Simulation summary

gas-phase reaction Hf(MeCp)2(CH3)2 + cyclo[OSiH2OSiH2] → Hf(OSiH2OSiH2CH3)(MeCp)2(CH3), second reactant: a molecular model of a siloxane ring of two Si; surface modeled: silica by ωB97X-D3(BJ) -> activation entropy ΔS‡ at 298 K and 1 bar for the singlet pathway from isolated reactants -201.2 J/(mol K), zero-point vibrational energy contribution to the enthalpy of activation from separated reactants along the singlet path 12.0 kJ/mol
gas-phase dissociative electron attachment e⁻ + Mo(MeCp)(NO) → Mo(NO) + MeCp⁻ by B2GP-PLYP-D3(BJ)//ωB97X-D3(BJ) (remark: not checked against measurements; a ground state's spin is unsure; spin-contaminated) -> 0 K thermochemical limit for the reaction 2.15 eV
α-cristobalite SiO2(101) with 4.9 single silanols per nm², band of the antisymmetric deformation of CH3 bonded to N (mixed with the antisymmetric deformation of CH3 bonded to C; scissor of CH2 bonded to C and N; 7 modes per cell) at the reacting site after the step O-H* + Hf(NEtMe)4 → O-Hf(NEtMe)3* + HNEtMe, 1.6 nm² cell by r2SCAN+rVV10 (remark: such values missed their lab check in r2SCAN+rVV10; the product may have lower forms) -> harmonic frequency ω of the band's lowest-frequency mode 1457 cm^-1, harmonic vibrational frequency of the band's highest mode 1506 cm^-1
single F atom inserted into amorphous Ti<sub>37</sub>Al<sub>27</sub>C<sub>36</sub>, single structural model, most stable position, neighboring titanium atoms at 2.06, 2.16, 2.22 and 2.31 Å, no zero-point correction by PBEsol on rescaled r2SCAN geometries (remark: not checked against measurements; the glass itself settled at a site, which makes this unsure; a site's energy may be too low, if the glass itself settled; a most stable site has a host atom moved to another place, and a lower one may have been missed; a learned potential made the glass) -> E<sub>sol</sub> (most stable site, per atom, vs. F<sub>2</sub> gas) -3.14 eV
amorphous InGaZnO4 with 6.9 OH per nm², C atom (bonded to H and 2 O) of intact adsorbed HCOOH, coverage 0.86 per nm² by r2SCAN on r2SCAN+rVV10 geometries (remark: one small patch, and a learned potential made the glass; the surface is metastable, as it has a lower form; less sure, as electrons probably drifted into a level that the hole pulls down) -> atoms-in-molecules (AIM) charge on C with the core vacancy present and its charge counted 0.49 e, increase in the adsorbate's Bader electron population with the core hole (an overestimate of the charge transfer) 0.41
Ir(CH<sub>2</sub>CHCH<sub>2</sub>)<sub>2</sub>(CH<sub>2</sub>CHCH)(ads) → Ir(CH<sub>2</sub>CHCH<sub>2</sub>)<sub>2</sub>(ads) + CH<sub>2</sub>CHCH(ads) on IrSi(011) with Si termination, axes b < a < c by optB88-vdW//rev-vdW-DF2 (remark: the same calculation in rev-vdW-DF2 missed its lab check) -> forward barrier E<sub>a</sub>,fwd, referenced to the adsorbed reactant 0.99 eV
Ge-doped 4H-SiC (P6₃mc, 1.56% of C sites substituted, 7.6×10²⁰ cm⁻³), periodic array of neutral dopants, site beside 4 Si (quasi-cubic), at the undoped r2SCAN lattice, site symmetry 3m by r2SCAN (remark: not checked against measurements; another form is close in energy, and other methods may prefer it) -> c-axis lattice strain upon cell relaxation 0.432 %, linear strain transverse to c on releasing the cell constraint 0.418 %, solute lattice expansion coefficient (linear strain per solute number density) 5.59 Å^3, computed change in E<sub>g</sub> due only to the lattice strain from the dopants 0.000 eV
the 180° domain wall on (010) in polar orthorhombic (Pca21) HfO2, with the tetragonal pattern reversed and the polar layers in register, which is locally Pbca, strained across the polar axis by -3% along a and 0% along b by r2SCAN+rVV10 (remark: not checked against measurements) -> computed E<sub>g</sub> (of a single domain, on the supercell's k-mesh) 4.93 eV, computed E<sub>g</sub> (with the walls, on the supercell's k-mesh) 4.84 eV, upward shift of the valence band top from its single-domain position -0.02 eV, CBM relative to the single-domain CBM -0.10 eV
formation of the TiCl<sub>3</sub>⁺/F⁻ ion pair in electron collisions with free TiFCl<sub>3</sub> molecules by B2GP-PLYP-D3(BJ)//ωB97X-D3(BJ) (remark: not checked against measurements) -> 0 K thermochemical limit for the reaction 10.95 eV
L10 TiAl(111) under a thin melt-quenched TiN layer, 43×10¹⁴ atoms/cm² in the layer, 2-sample average, 111 Å² lateral cell by LAK + Boltzmann transport (remark: the same calculation in r2SCAN missed its lab check on pure metals; a learned potential made the layer; so thin a layer can crystallize, which makes the result depend on the cell; a lower electronic state was found but not used) -> fraction of drift momentum lost in surface scattering, 1 - p (0 if specular) 0.866, surface-scattering contribution to the resistivity–thickness product per surface, thick-film limit, averaged over current directions 15.77 μΩ cm nm, excess resistivity × film thickness per surface, thick-film limit, for current flow along [1-10] 12.48 μΩ cm nm, excess resistivity × film thickness per surface, thick-film limit, for current flow along [11-2] 19.06 μΩ cm nm
reaction Rh(acac)(CO)2(g) + 3 NH3(g) → Rh(s) + 3 HCN(g) + 4 CO(g) + 13/2 H2(g), acac: acetylacetonate by ωB97M-V with measured sublimation enthalpies (remark: this method missed its lab check) -> reaction enthalpy ΔH at T = 298 K 7.78 eV
ZnEt2 adsorbed on Ge(100)-(2×1), with one OH and one H on each dimer, and every OH on the same side of the row, coverage 0.78 per nm², reacted: split into ZnC2H6O (with OH from the surface, on O) and C2H5 (on Ge), 1 Zn-C bond opened by HSE06-D3//r2SCAN+rVV10 (remark: not checked against measurements; other products may be lower) -> reactive adsorption energy from the gas (negative if exothermic) -1.59 eV